First-principles data

An As interstitial in 2H-MoSe<sub>2</sub> was studied in r2SCAN+rVV10, where its minimum As–Se interatomic distance in charge state +2 equals 2.58 Å and its minimum As–Se interatomic distance in charge state -1 equals 2.17 Å.